DFT results

When a fourfold-coordinated vacancy in polar HfO2 at Δμ(O) = −1 eV is calculated with VASP (PBEsol, Makov-Payne), the relaxation energy of the first electron is 1.15 eV, the optical depth of the first electron is 3.09 eV, the correlation energy U is 0.190 eV and the binding energy is 0.000 eV.